Computed values

According to r²SCAN+U shifted to the HSE06 gap, NiMnV2O7 (space group C2) has a calculated excess of the optical onset over the energy gap of 0.04 eV, a lowest photon energy with direct absorption coefficient α$_{dir}$ ≥ 10 μm⁻¹ of 2.55 eV, an absorption coefficient at 589 nm from direct transitions of 0.00 per μm and an ideal PCE at 0.5 μm absorber thickness (direct transitions only) of 12.4 %.
According to r²SCAN+rVV10 shifted to the HSE06 gap, Tl$_{3}$PmTb$_{2}$S$_{6}$ (space group C2/m) (remark: 4f levels left out) has a calculated excess of the optical onset over the energy gap of 0.86 eV, a lowest photon energy with direct absorption coefficient α$_{dir}$ ≥ 10 μm⁻¹ of 3.70 eV, an absorption coefficient at 589 nm from direct transitions of 0.00 per μm and an ideal PCE at 0.5 μm absorber thickness (direct transitions only) of 2.6 %.
At the r²SCAN+rVV10 shifted to the HSE06 gap level, TlPuCl6 (space group R-3) shows a calculated excess of the optical onset over the energy gap of 0.34 eV, a lowest photon energy with direct absorption coefficient α$_{dir}$ ≥ 10 μm⁻¹ of 0.79 eV, an absorption coefficient at 589 nm from direct transitions of 11 per μm and an ideal PCE at 0.5 μm absorber thickness (direct transitions only) of 3.1 %.
According to r²SCAN shifted to the HSE06 gap, Li$_{2}$Sn$_{2}$S$_{3}$ (space group C2/m) has a calculated excess of the optical onset over the energy gap of 0.66 eV, a lowest photon energy with direct absorption coefficient α$_{dir}$ ≥ 10 μm⁻¹ of 2.33 eV, an absorption coefficient at 589 nm from direct transitions of 3.5 per μm and an ideal PCE at 0.5 μm absorber thickness (direct transitions only) of 15.9 %.
According to r²SCAN shifted to the HSE06 gap, BaNb$_{3}$O$_{7}$N (space group Cm) has a calculated excess of the optical onset over the energy gap of 0.15 eV, a lowest photon energy with direct absorption coefficient α$_{dir}$ ≥ 10 μm⁻¹ of 3.92 eV, an absorption coefficient at 589 nm from direct transitions of 0.00 per μm and an ideal PCE at 0.5 μm absorber thickness (direct transitions only) of 6.5 %.
According to r²SCAN+U shifted to the HSE06 gap, MgTi$_{2}$(PO$_{4}$)$_{3}$ (space group R-3c) has a calculated excess of the optical onset over the energy gap of 0.01 eV, a lowest photon energy with direct absorption coefficient α$_{dir}$ ≥ 10 μm⁻¹ of 0.52 eV, an absorption coefficient at 589 nm from direct transitions of 0.00 per μm and an ideal PCE at 0.5 μm absorber thickness (direct transitions only) of 3.9 %.
At the r²SCAN shifted to the HSE06 gap level, Cs$_{2}$BaCu$_{2}$H$_{6}$ (space group C2/m) shows a calculated excess of the optical onset over the energy gap of 0.28 eV, a lowest photon energy with direct absorption coefficient α$_{dir}$ ≥ 10 μm⁻¹ of 3.42 eV, an absorption coefficient at 589 nm from direct transitions of 0.00 per μm and an ideal PCE at 0.5 μm absorber thickness (direct transitions only) of 10.5 %.
At the r²SCAN+rVV10 shifted to the HSE06 gap level, BiAs$_{2}$S$_{4}$ (space group P1) shows a calculated excess of the optical onset over the energy gap of 0.14 eV, a lowest photon energy with direct absorption coefficient α$_{dir}$ ≥ 10 μm⁻¹ of 2.30 eV, an absorption coefficient at 589 nm from direct transitions of 3.9 per μm and an ideal PCE at 0.5 μm absorber thickness (direct transitions only) of 21.1 %.
According to r²SCAN+rVV10 shifted to the HSE06 gap, Ag$_{2}$HgGeTe$_{2}$Se$_{2}$ (space group C2) has a calculated excess of the optical onset over the energy gap of 0.06 eV, a lowest photon energy with direct absorption coefficient α$_{dir}$ ≥ 10 μm⁻¹ of 1.46 eV, an absorption coefficient at 589 nm from direct transitions of 22 per μm and an ideal PCE at 0.5 μm absorber thickness (direct transitions only) of 17.3 %.
According to r²SCAN+rVV10 shifted to the HSE06 gap, Cs$_{2}$TiTeS$_{2}$ (space group Cmcm) has a calculated excess of the optical onset over the energy gap of 0.37 eV, a lowest photon energy with direct absorption coefficient α$_{dir}$ ≥ 10 μm⁻¹ of 2.26 eV, an absorption coefficient at 589 nm from direct transitions of 0.28 per μm and an ideal PCE at 0.5 μm absorber thickness (direct transitions only) of 16.7 %.
At the r²SCAN+rVV10 shifted to the HSE06 gap level, Ca$_{2}$GeSe$_{4}$ (space group Ama2) shows a calculated excess of the optical onset over the energy gap of 0.74 eV, a lowest photon energy with direct absorption coefficient α$_{dir}$ ≥ 10 μm⁻¹ of 3.51 eV, an absorption coefficient at 589 nm from direct transitions of 0.00 per μm and an ideal PCE at 0.5 μm absorber thickness (direct transitions only) of 2.7 %.
According to r²SCAN+rVV10 shifted to the HSE06 gap, Lu$_{2}$Se$_{3}$ (space group Fddd) has a calculated excess of the optical onset over the energy gap of 0.90 eV, a lowest photon energy with direct absorption coefficient α$_{dir}$ ≥ 10 μm⁻¹ of 3.13 eV, an absorption coefficient at 589 nm from direct transitions of 0.00 per μm and an ideal PCE at 0.5 μm absorber thickness (direct transitions only) of 5.2 %.
According to r²SCAN+rVV10 shifted to the HSE06 gap, Na$_{2}$SrPaS$_{4}$ (space group I-4m2) has a calculated excess of the optical onset over the energy gap of 0.33 eV, a lowest photon energy with direct absorption coefficient α$_{dir}$ ≥ 10 μm⁻¹ of 4.51 eV, an absorption coefficient at 589 nm from direct transitions of 0.15 per μm and an ideal PCE at 0.5 μm absorber thickness (direct transitions only) of 10.1 %.
According to r²SCAN+rVV10 shifted to the HSE06 gap, ordered Cs$_{0.5}$Na$_{0.5}$MgSb (space group P4mm) has a calculated excess of the optical onset over the energy gap of 0.13 eV, a lowest photon energy with direct absorption coefficient α$_{dir}$ ≥ 10 μm⁻¹ of 2.38 eV, an absorption coefficient at 589 nm from direct transitions of 4.9 per μm and an ideal PCE at 0.5 μm absorber thickness (direct transitions only) of 27.3 %.
At the r²SCAN+rVV10 shifted to the HSE06 gap level, CsTlCeCl6 (space group P-31c) shows a calculated excess of the optical onset over the energy gap of 0.14 eV, a lowest photon energy with direct absorption coefficient α$_{dir}$ ≥ 10 μm⁻¹ of 2.80 eV, an absorption coefficient at 589 nm from direct transitions of 0.00 per μm and an ideal PCE at 0.5 μm absorber thickness (direct transitions only) of 6.3 %.
According to r²SCAN+rVV10 shifted to the HSE06 gap, Li$_{4}$Y$_{3}$NpTe$_{8}$ (space group R-3m) has a calculated excess of the optical onset over the energy gap of 0.33 eV, a lowest photon energy with direct absorption coefficient α$_{dir}$ ≥ 10 μm⁻¹ of 2.48 eV, an absorption coefficient at 589 nm from direct transitions of 6.5 per μm and an ideal PCE at 0.5 μm absorber thickness (direct transitions only) of 25.7 %.